Simulation summary

Within optB88-vdW on rev-vdW-DF2 geometries, an ordered monolayer of the sulfonic acid C4H10O3S (R-SO3H → RSO3* + ½ H2, R = butyl) on bare Ni(111) (3.21 molecules per nm², 1 per cell) (remark: not checked against measurements) is found to have a reaction energy per molecule relative to the uncoated surface and gas-phase molecules (negative = favorable) of -1.66 eV.